Calculated properties

C15 Cl8 Mo4 N4 O3 [No. 38]; r²SCAN; 633 nm reflectivity contrast between light polarizations: 80 points
C2 Hf1 Ta2 [No. 166]; r²SCAN; modulus of rigidity (G): 175 GPa; Young's modulus: 430 GPa
chalcopyrite AgFeSe2 [I-42d]; r²SCAN; volume per atom: 24.0 Å³ per atom
Fe7Ni3 [C2/m]; r²SCAN; magnetization M: 2.21 μB/atom [measured: Fe0.7Ni0.3 (alloy): saturation moment per atom 2.272 μB (2 K, mean moment, mainly bcc with minor fcc before annealing)]
GePS [P2221]; r²SCAN; modulus of rigidity (G): 15 GPa; Young's modulus: 36 GPa
Y2ZrS5 [Pnma]; HSE06; calculated Eg (direct): 2.04 eV
LaAlN2 [Pna21]; DD-RSH-CAM with spin-orbit coupling; calculated lowest direct band-to-band transition energy minus band gap in DD-RSH-CAM: 0.08 eV
HBO2 [Cc]; r²SCAN; electronic part of the relative permittivity (εel): 2.74; frequency of the softest optical mode at the Brillouin-zone center: 261 cm^-1; maximum zone-center phonon frequency with LO-TO splitting: 3316 cm^-1
ordered Ge0.75Si0.25O2 [No. 71], (010) surface plane; r²SCAN; surface energy γ: 1.20 J m⁻²
Cu1 Pd2 Sn4 [No. 166], spin-orbit: if heavy; the Boltzmann equation for a metal (r2SCAN, scaled by Ziman's formula, with PBEsol's spin-orbit correction); phonon-limited resistivity at 77 K from the Ziman formula (r2SCAN, including any spin-orbit correction): 3.06 μΩ·cm
Ba1 Cu2 Ge1 O4 [No. 142]; r2SCAN+U; enthalpy of formation: -1.73 eV per atom
CoSi3 [Im-3]; time-dependent r2SCAN; energy of the dominant peak in the electron energy-loss spectrum from time-dependent DFT: 18.6 eV